Simulation summary

B2GP-PLYP-D3(BJ)//ωB97X-D3(BJ) predicts that gaseous Mo(MeCp)(CO) (name: carbonyl(methylcyclopentadienyl)molybdenum) (remark: not checked against measurements; a ground state's spin is unsure; spin-contaminated; an electronic state is unsure) has an adiabatic electron affinity EA_ad of 0.65 eV and a vertical photodetachment energy of the anion of 0.82 eV.